Calculated properties

According to a search for hops corrected in HSE06 (with a learned potential, which alone relaxed some or all structures), CaSc2O4 [Pnma] (ion: H, by: interstitial, directions: 3) (remark: here with no correction for the supercell's size) has an E_m (H_i, 3D, HSE06) of 0.951 eV.
At the a search for hops corrected in HSE06 (with a learned potential, which alone relaxed some or all structures) level, M'-type LuTaO4 (ion: H, by: interstitial, directions: 3) shows an E_m (H_i, 3D, HSE06) of 0.633 eV.
At the HSE06 (on a learned potential's structures, which DFT didn't relax again where its forces were small, with any size correction from that potential's own relaxations, and in HSE06's lattice) level, AlVO4 [P-1] shows an E_m (H_i, 3D, HSE06) of 0.777 eV.
According to HSE06 (on a learned potential's structures, which DFT didn't relax again where its forces were small, with any size correction from that potential's own relaxations, and in HSE06's lattice), MgZn2(AsO4)2 [P21/c] (remark: here with no correction for the supercell's size) has an E_m (H_i, 3D, HSE06) of 0.881 eV.
According to a search for hops corrected in HSE06 (with a learned potential, which alone relaxed some or all structures), LiTa3O8 [C2/c] has an E_m (H_i, 3D, HSE06) of 1.022 eV.
According to a search for hops corrected in HSE06 (with a learned potential, which alone relaxed some or all structures), FeTiTaO6 [P42nm] has an E_m (H_i, 3D, HSE06) of 1.033 eV.